Calculations on Ag3SI [R3] with HISS yield a calculated widest gap near the Fermi level of 2.056 eV and a calculated gap between filled and empty levels of 2.056 eV. Experiment gives Ag3SI (β, Pm-3m) an optical gap of 1.11 eV (298 K, annealed, photoacoustic spectroscopy).
With vdW-DF-cx, we obtain for an Ag3CuAl3(110) slab [I4mm] (4.2-Å-thick slab) a calculated band gap of 0.0 eV.
With LDA, we obtain for the (100) surface of Ru3Ir [Imm2] (4.1 Å film) a density of states within about 0.2 eV of the Fermi level of 1.772 states/eV per atom.
Calculations on Fr4K2I5Cl [P-3m1] with PET-MAD-S 1.6 (machine-learned potential) yield a volume of 52 Å³/atom.
With HSE06+D3(BJ), we obtain for a 2D sheet of SrThBr6 [Pmma] (1 layer thick) an electron affinity of 3.6 eV.
Calculations on the (010) surface of Li2PbO3 [C2/c] (9.3 Å film) with r²SCAN yield an ionization energy of 5.6 eV.
With r²SCAN, we obtain for In7P4As3 [Cm] an energy of formation of -0.4 eV/atom.
With MACE-MPA-0 (machine-learned potential), we obtain for a neutral Si vacancy (V(Si)) (site 2 of 2) in LuSi2NbO8 [I-4] (pure-element reservoirs, 48-atom supercell) a defect formation energy of 12.9 eV.